Simulation summary

* tetradymite-type Sb2SeTe2, Al incorporated on the Sb sublattice, with 25% aluminum: r2SCAN+rVV10 mean distance from the doped site to its 6 nearest neighbours 3.127 Å, change in volume per atom 0.794 %
* BiInTl2Br6 in No. 146, Zn incorporated on the Tl sublattice (site 2 of 2), sublattice concentration 1/8: DFT (r2SCAN) mean distance from the doped site to its 6 nearest neighbours 3.330 Å, change in volume per atom -1.123 %
* Mo6Nb2CN7 in No. 156, P incorporated on the N sublattice (site 6 of 7), with 3.57% phosphorus: DFT (r2SCAN) mean distance from the doped site to its 6 nearest neighbours 2.350 Å
* AgKF6 in No. 166, Hg incorporated on the Ag sublattice, sublattice concentration 1/4: DFT (r2SCAN) (remark: doubtful: two programs disagree under PBEsol) mean distance from the doped site to its 6 nearest neighbours 2.012 Å